Compound  System  Functional  Result
H-terminated Ge(111) (one H per surface Ge atom)  etch step (*Ge)SiH2F + HF(g) → *GeH + SiH2F2(g) (HF breaking the last Si-Ge back bond), 1.25 nm² surface cell  r²SCAN+rVV10  Si-F distance at the transition state (a bond that the reaction forms) 1.94 Å; Ge-H distance at the transition state (a bond that the reaction forms) 1.81 Å; fluorine–hydrogen separation in the transition state for the bond that breaks 1.24 angstrom; silicon–germanium separation in the transition state for the bond that breaks 2.69 angstrom; TS imag. freq. (lower limit) 939 cm-1
H-terminated Si(110) (one H per surface Si atom)  etch step (*Si)(*SiH)2Si• + NF3(g) → (*Si)(*SiH)2SiF + NF2(g) (the dangling bond taking F from NF3), 1.25 nm² surface cell  r²SCAN+rVV10  Si-F distance at the transition state (a bond that the reaction forms) 2.62 Å; fluorine–nitrogen separation in the transition state for the bond that breaks 1.53 angstrom; TS imag. freq. (lower limit) 410 cm-1